DFT results

Compound & Space group & System & Theory & Remark & Result \\
\hline
Mo (molybdenum) & Im$\bar{3}$m, no. 229 & Cl interstitial (Cl$_\text{i}$) & r2SCAN + defect scattering theory & - & residual resistivity in the dilute limit 12.3 μΩ cm per at.% \\
In1 Li2 Pd1 & F$\bar{4}$3m, no. 216 & r2SCAN structure & LAK & - & ballistic conductance per area (across the (001) plane) 0.859 ×10¹⁵ S/m²; ballistic conductance per area (across the (110) plane) 0.820 ×10¹⁵ S/m²; ballistic conductance per area (across the (111) plane) 0.844 ×10¹⁵ S/m² \\
wurtzite Al$_{0.67}$Sc$_{0.33}$N with 12.5% La on the cation sublattice & - & stress-free, one quasi-random Al26Sc16La6N48 cell & r2SCAN+rVV10 & - & static permittivity perpendicular to c (at fixed strain) 12.07; static permittivity along c (at fixed strain) 15.83 \\
Si (Fd-3m) with Sn on 3.12% of the Si sites (1.5×10²¹ cm⁻³) & - & periodic array of neutral dopants, at the undoped r2SCAN lattice, no spin-orbit coupling & LAK on r2SCAN geometries & the same calculation in HSE06 missed its lab check & theoretical change in the band gap on doping (between the host-like band edges) -0.076 eV \\
gas-phase dissociation BMe3(NH3) → BMe2(NH3) + CH3 & - & - & r2SCAN-D4//ωB97X-D3(BJ) & not checked against measurements & bond dissociation energy at 0 K 3.75 eV \\
RhSi (rhodium monosilicide) & Pnma, no. 62 & B interstitial (B$_\text{i}$), most stable site, B next to 4 Si and 5 Rh & r2SCAN & - & shortest B-Si distance 2.13 Å; shortest B-Rh distance 2.15 Å; distance of B from the nearest ideal Si site 2.01 Å \\
amorphous InGaZnO$_4$ surface with OH at an areal density of 6.9 nm⁻² & - & Si atom (in Cl4Si2; bonded to Cl and Si, and to 2 O of the surface) of the adsorbed product of the step O-H* + O-Si(SiCl3)Cl2* → (O)2Si(SiCl3)Cl* + HCl (earlier: Si2Cl6 binds at O-H and loses Cl as HCl; SiCl3 = trichlorosilyl), coverage 0.86 per nm² & PBEsol ΔSCF on r2SCAN+rVV10 geometries & not checked against measurements; one small patch, and a learned potential made the glass; the surface is metastable, as it has a lower form; the product may have lower forms & core-level Si 2p3/2 binding-energy shift (relative to Si bonded to 3 Cl and Si in gaseous Si2Cl6) -2.56 eV \\
cubic yttrium sesquioxide & Ia$\bar{3}$, no. 206 & Si substitutional on Y next to the H interstitial (Si$_\text{Y}$–H$_\text{i}$), in its lowest form at each charge & DD-r2SCAN & not checked against measurements & relaxation volume (charge +2, Fermi level at the valence band top) -9.5 Å³; relaxation volume (charge +2, Fermi level at the conduction band bottom) -0.2 Å³; slope of the formation energy with tensile biaxial strain in the (001) plane (charge +2, Fermi level at the valence band top, minimum over orientations) 48 meV/%; slope of the formation energy with tensile biaxial strain in the (001) plane (charge +2, Fermi level at the valence band top, maximum over orientations) 127 meV/%; slope of the formation energy with tensile strain under uniaxial stress along [110] (charge +2, Fermi level at the valence band top, minimum over orientations) 3 meV/%; slope of the formation energy with tensile strain under uniaxial stress along [110] (charge +2, Fermi level at the valence band top, maximum over orientations) 70 meV/% \\
a-Si$_3$N$_4$ surface bearing 4.3 NH$_2$ groups and 4.3 NH groups per nm² & - & reaction [C6H4N3]* + HfCp(NMe2)3 → NMe2* + [C6H4N3]Hf(C5H5)(NMe2)2 (HfCp(NMe2)3 = (cyclopentadienyl)tris(dimethylamido)hafnium) at a full inhibitor layer of benzotriazole (bound by benzotriazole + NH2* → C6H4N3* + NH3; 3.4 per nm²), less one molecule per cell,, 1.16 nm² cell, gas at 10 Pa & transition-state theory on optB88-vdW//r2SCAN+rVV10 & not checked against measurements; its edge-sharing tetrahedra may be unusually reactive; one patch of a glass that a learned potential made; the slab has a lower form; with estimated vibrations & log10 of the net rate per site in s⁻¹, ignoring competing reactions (150 °C) -21.1; log10 of the net rate per site in s⁻¹, ignoring competing reactions (250 °C) -18.2; log10 of the net rate per site in s⁻¹, ignoring competing reactions (350 °C) -16.3 \\
h-boron nitride & - & O interstitial (O$_\text{i}$) & DD-RSH-CAM & a further charge may be stable; a lower state may be missing; this method missed its lab check & highest stable charge 0.00 e; lowest stable charge -2 e \\
gaseous Rh(Me-amd) & - & name: (N,N'-dimethylacetamidinato)rhodium & ωB97M-V//ωB97X-D3(BJ) & a ground state's spin is unsure & change in the cation's energy on relaxing from the neutral's geometry -0.18 eV \\
two-atom system of uncharged Be and Cr in free space & - & lowest electronic state found, relative to the separate atoms & scalar-relativistic MP2 & not checked against measurements & interaction energy (0.7 Å apart) 84.26 eV; interaction energy (0.8 Å apart) 49.45 eV; interaction energy (0.9 Å apart) 29.72 eV; interaction energy (1 Å apart) 18.86 eV; interaction energy (1.1 Å apart) 13.11 eV; interaction energy (1.2 Å apart) 9.491 eV \\
SiF2CH3 adsorbed on Si-terminated tetragonal WSi2(112) & - & - & optB88-vdW//rev-vdW-DF2 & the same calculation in rev-vdW-DF2 missed its lab check & formation energy (against CH4(g), SiH4(g), HF(g) and H2(g)) -3.39 eV \\
gas-phase reaction RhF3 + NH3 → RhF2(NH2) + HF & - & - & transition-state theory on ωB97M(2)//ωB97M-V & not checked against measurements; the saddle lies below the separated products; a ground state's spin is unsure; the reactants first form a complex; the barrier from the reactants' complex may be much higher & log10 of the rate per molecule in s⁻¹ under 100 Pa of the co-reactant (400 °C) 6.7 \\
HBr on Ge(100)-(2×1) where every dimer carries one OH on one atom and one H on the other, the OH always on the same side of the row & - & coverage 0.78 per nm², reacted: split into Br (unbound) and H (on O), 1 Br-H bond opened & RPBE-D3//r2SCAN+rVV10 & not checked against measurements; other products may be lower & reactive adsorption energy from the gas (negative if exothermic) -0.81 eV \\
bare monoclinic HfO2(001) & - & surface Hf atom (bonded to 6 O; 0.8 Å below the adsorbate-free surface's top heavy atom) beside reacted HF (split into F (on Hf) and H (on O)), coverage 0.95 per nm² & r2SCAN ΔSCF on r2SCAN+rVV10 geometries & its lab check passed, but had no case like this; the surface is metastable, as it has a lower form; other products may be lower; less sure for a transition metal in a compound & core-level Hf 4f7/2 binding-energy shift (relative to the substrate's own line) 0.09 eV; initial-state part of the Hf 4f7/2 shift (relative to the substrate's own line) -0.12 eV; final-state (screening) part of the Hf 4f7/2 shift (relative to the substrate's own line) 0.21 eV \\
N2H4 adsorbed on hydroxylated α-Al2O3(0001), with 15.3 bridging OH per nm² & - & coverage 0.73 per nm², intact & r2SCAN+rVV10 & - & deformation energy of the surface 0.07 eV; deformation energy of the adsorbate 0.02 eV; interaction energy of the deformed adsorbate and surface -0.77 eV; nonlocal dispersion term of the adsorption energy -0.16 eV; zero-point energy change on adsorption 0.07 eV; highest harmonic wavenumber of the adsorbate 3546 cm-1 \\
the reaction SiI3CH3* → CH3* + SiI3* on Si-terminated tetragonal MoSi2(112) & - & - & harmonic transition-state theory on RPBE//rev-vdW-DF2 & the surface itself rearranges; only an estimate, as no saddle converged; further bonds break past the saddle; the reactant is unbound in this method, so this means little & log10 of the forward rate constant in s⁻¹ (200 °C) 5.5; log10 of the forward rate constant in s⁻¹ (300 °C) 6.8; log10 of the forward rate constant in s⁻¹ (400 °C) 7.7 \\
layered hexagonal (held flat) AlN with Zn on 8.33% of the cation sites and Si on 8.33% of the cation sites & - & clamped to the wurtzite phase's (0001) plane at +2% biaxial strain, one quasi-random Al40Zn4Si4N48 cell & HSE06 on r2SCAN+rVV10 geometries & not checked against measurements & highest filled level relative to the wurtzite film's (aligned at the anions) 0.73 eV; lowest empty level relative to the wurtzite film's (aligned at the anions) 0.80 eV \\
Bi1 Pd1 & P6$_3$/mmc, no. 194 & - & PBEsol + Boltzmann transport & the same calculation in r2SCAN missed its lab check & phonon-limited resistivity at 373 K (along a) 13.1 μΩ cm; phonon-limited resistivity at 373 K (along c) 16.9 μΩ cm; phonon-limited resistivity at 373 K (averaged over directions) 14.1 μΩ cm \\
protolytic equilibrium [MoO$_2$(C$_2$O$_4$)(H$_2$O)$_2$] ⇌ [MoO$_2$(C$_2$O$_4$)(OH)(H$_2$O)]⁻ + H⁺ in aqueous medium & - & ligand, in any protonation state: oxalate & DLPNO-CCSD(T)/CBS//B3LYP-D4 plus ωB97M-V/SMD solvation with no outer waters and a literature proton hydration energy & the same calculation in ωB97M-V/SMD missed its lab check; the method's mean absolute error on like measurements is 4.4 log units & pKa at 25 °C -4.3 \\
Cu(111) (clean surface) & - & Mo atom (in Cl3MoO; bonded to O and 3 Cl, and to 3 Cu of the surface) of reacted MoOCl4 (split into Cl3MoO (on Cu) and Cl (on Cu)), coverage 1.14 per nm² & PBEsol ΔSCF on r2SCAN+rVV10 geometries & its lab check passed, but had no case like this; its calibration, in a metal, may not carry over; other products may be lower; less sure for a transition metal in a compound & core-level Mo 3d5/2 binding energy (from the Fermi level, calibrated to one measured line) 228.93 eV \\
a-SiO$_2$ slab with 4.1 surface OH per nm² & - & MoO2Cl2 adsorbed on a full inhibitor layer of butyl(dimethylamino)dimethylsilane (bound by SiMe2(nBu)(NMe2) + H* → SiC6H15* + C2H7N; 2.1 per nm²), 1.45 nm² cell & r2SCAN+rVV10 & not checked against measurements; one patch of a glass that a learned potential made; the slab has a lower form & molecular adsorption energy (negative if bound) -0.53 eV \\
β-Ga$_2$O$_3$:Mo (C2/m) with [Mo] = 1.6×10²¹ cm⁻³ (4.17% of the Ga sites) & - & periodic array of neutral dopants, site beside 6 O, at the undoped r2SCAN lattice, no spin-orbit coupling & HSE06 on r2SCAN geometries & not checked against measurements & dopant scattering potential for electrons (rms matrix element times cell volume, between states 0.67 Å⁻¹ apart and 1.21 eV from the band edge) 48 eV Å³ \\
two-atom system of uncharged Fe and Ni in free space & - & lowest electronic state found, spin-unrestricted & scalar-relativistic PBE0 & unlike r2SCAN's & net number of unpaired spins (2 Å apart) 6 \\
amorphous multicomponent oxide with In, Ga and Zn cations in a mole ratio of 1:1:2 & - & In atom (neighbours O at 2.09, 2.13, 2.22, 2.22, 2.26 and 2.26 Å; nearest metal Zn at 3.13 Å), defect-free, quenched sample 2 & r2SCAN & not checked against measurements; a learned potential made the glass & initial-state In 1s binding-energy shift (relative to its element's mean in the defect-free film) -0.28 eV \\
two-atom system of uncharged Tc and In in free space & - & lowest electronic state found, head-on collision, by centre-of-mass energy & scalar-relativistic Hartree-Fock & not checked against measurements & distance of closest approach (at 1 eV) 2.395 Å; distance of closest approach (at 3 eV) 2.114 Å; distance of closest approach (at 10 eV) 1.816 Å; distance of closest approach (at 30 eV) 1.538 Å; distance of closest approach (at 100 eV) 1.215 Å; distance of closest approach (at 300 eV) 0.943 Å \\
amorphous Ga2O3 & - & O atom (neighbours Ga at 1.78 Å (which has 4 O), Ga at 1.81 Å (4 O); 3.04 Å from the defect) at an O vacancy holding one H (charge -1; as H on metal; the missing O was bonded to 3 Ga; nearest metals Ga at 1.1 Å, Ga at 1.6 Å, Ga at 2.5 Å, Ga at 3.1 Å and Ga at 3.4 Å) & r2SCAN ΔSCF & not checked against measurements; a learned potential made the glass; metals trap two of the electrons, and in HSE06 such forms are almost never as stable as charge +1; without the cell's charged background, about 0.2 eV higher per unit of positive charge & core-level O 1s binding-energy shift (relative to its element's mean in the defect-free film) -0.88 eV \\
InGaZnO$_4$ in the R3m structure with 2.78% F occupancy of the O positions (dopant density 1.4×10²¹ cm⁻³) & - & crystal with Ga and Zn in separate layers, periodic array of neutral dopants, site beside 1 Ga and 3 Zn, at the undoped r2SCAN lattice, site symmetry m, no spin-orbit coupling & HSE06 on r2SCAN geometries & not checked against measurements; another form is close in energy, and other methods may prefer it & dopant scattering potential for electrons (rms matrix element times cell volume, between states 0.73 Å⁻¹ apart and 1.51 eV from the band edge) 14 eV Å³ \\
reaction Al(iPr-amd)Cl2* → Al(iPr-amd)Cl* + Cl* on Al/Ni-terminated NiAl(110) & - & iPr-amd: N,N'-diisopropylacetamidinate & r2SCAN+rVV10//rev-vdW-DF2 & this method puts whole depositions too far uphill & reaction energy (each species adsorbed separately) -0.17 eV \\
gas-phase reaction HfEt3 → HfEt2 + Et & - & - & PBE0-D3(BJ) & not checked against measurements & bond dissociation enthalpy at 298 K 277.8 kJ/mol; reaction entropy at 298 K and 1 bar 174 J/(mol K) \\
sulfur on the Co sublattice at the Σ11 (113)[1$\bar{1}$0] symmetric tilt grain boundary in fluorite CoSi$_2$ & - & 1.07 solute atoms per nm² & PBEsol & not checked against measurements & segregation energy from the same sort of site in bulk CoSi2 (negative if bound) (most stable site) -0.74 eV \\